formula	symmetry	system	functional	remark	result	experiment
Hf3ScTi4P4	I4mm	-	r2SCAN+SOC	-	DOS within ~0.4 eV of E_F 0.512 states/eV per atom; E_mix (ref. ScTiP and HfTiP, both P4/nmm) -3.522 meV/atom	-
tetragonal MnPd	P4/mmm	-	DFT-LDA	-	DOS within ~0.4 eV of E_F 0.604 states/eV per atom; maximum local spin moment 3.546 μ_B	MnPd (CuAuI type, P4/mmm): ordered moment 4.4 μB (for Mn, 298 K, neutron diffraction)
TiTaC2	P4mm	-	HSE06 hybrid DFT	-	DOS within ~0.4 eV of E_F 0.227 states/eV per atom	-
L10 CdPt	-	-	r2SCAN meta-GGA	-	DOS within ~0.4 eV of E_F 0.251 states/eV per atom	-
tetragonal MgLaY	I4mm	sheared by +1.12% between the [110] and [001] axes	rVV10	-	DOS within ~0.4 eV of E_F 1.243 states/eV per atom	-
rhombohedral Ir3S8	R-3	-	r2SCAN+rVV10	-	DOS within ~0.4 eV of E_F 0.232 states/eV per atom	-
orthorhombic Co4GaAl3	Pmmm	-	DFT-LDA	-	DOS within ~0.4 eV of E_F 0.547 states/eV per atom	-
orthorhombic TiMo3	Immm	-	r2SCAN+SOC	-	DOS within ~0.4 eV of E_F 0.777 states/eV per atom	-
trigonal Ta2W2S7Se	P3m1	-	HSE12	-	DOS within ~0.4 eV of E_F 0.320 states/eV per atom	-
B2 TiCo	Pm-3m	-	DFT-LDA	-	DOS within ~0.4 eV of E_F 1.341 states/eV per atom; spin polarization ratio near the Fermi energy 0.95 %; maximum local spin moment 0.138 μ_B	-
orthorhombic PbGe5SiC	Pmm2	-	r2SCAN meta-GGA	-	DOS within ~0.4 eV of E_F 0.097 states/eV per atom; highest zone-center phonon frequency of the computed cell 599.8 cm-1; E_mix (ref. PbGe5Si2 and PbGe5C2, both Pmm2) 50.15 meV/atom	-
tetragonal Zr8Ni3Ge	P422	with the lattice vectors of Zr8Si3Ge	DFT (PBEsol)	-	DOS within ~0.4 eV of E_F 1.288 states/eV per atom	-
orthorhombic HfScRh2Cu2Si4	C222	-	HSE06 hybrid DFT	-	DOS within ~0.4 eV of E_F 0.414 states/eV per atom	-
tetragonal HfTi3Ga4Sb4	I4mm	-	LDA (VWN)	-	DOS within ~0.4 eV of E_F 0.783 states/eV per atom	-
monoclinic Cr4Al	C2/m	-	DFT (PBEsol)	doubtful: it relaxed to a cell whose proportions differ from the given one's by over 8%	DOS within ~0.4 eV of E_F 0.662 states/eV per atom	-
monoclinic Ca3Pb6BiSb2	C2/m	with the lattice vectors of Ca3In6BiSb2	HSE06 hybrid DFT	-	DOS within ~0.4 eV of E_F 0.426 states/eV per atom	-
monoclinic Ta10MoW	C2/m	+0.75% biaxial strain parallel to (001)	TM	-	DOS within ~0.4 eV of E_F 1.144 states/eV per atom	-
trigonal Ga5AlN4As2	P3m1	-	HSE12+SOC	-	DOS within ~0.4 eV of E_F 0.164 states/eV per atom	-
CdFeSn	P4/nmm	-	optB86b-vdW	-	DOS within ~0.4 eV of E_F 0.969 states/eV per atom; maximum local spin moment 2.227 μ_B	-
monoclinic GaPV2O8	C2/m	-	DFT (PBEsol)	-	DOS within ~0.4 eV of E_F 0.407 states/eV per atom; spin polarization ratio near the Fermi energy 93.82 %; polycrystalline shear modulus in the Voigt-Reuss-Hill approximation 34.09 GPa; VRH-averaged elastic modulus E 91.60 GPa; maximum local spin moment 0.698 μ_B; Poisson's ratio (Hill) 0.344	-
trigonal HfZr4WN6	P3m1	-	r2SCAN meta-GGA	-	DOS within ~0.4 eV of E_F 0.335 states/eV per atom	-
hexagonal SrCo3Ga2	P6/mmm	-	vdW-DF	-	DOS within ~0.4 eV of E_F 1.212 states/eV per atom; spin polarization ratio near the Fermi energy -54.31 %; maximum local spin moment 0.724 μ_B	-
tetragonal BaYLiAg	I4/mmm	-	r2SCAN+SOC	-	DOS within ~0.4 eV of E_F 0.917 states/eV per atom; E_mix (ref. BaYAg2 and BaYLi2, both P4/mmm) -18.33 meV/atom	-
tetragonal Ce4Mn4SiGe3	I4mm	at 20 GPa	r2SCAN meta-GGA	doubtful: two programs disagree under PBEsol	DOS within ~0.4 eV of E_F 1.364 states/eV per atom	-